Simulation summary

Crystal  Symmetry  Method  Excess enthalpy over a mechanical mixture of P21/m CaSbN and P21/m SrSbN [meV atom⁻¹]
SrCa$_3$Sb$_4$N$_4$  Cm, monoclinic  hybrid DFT (HSE06)  10.09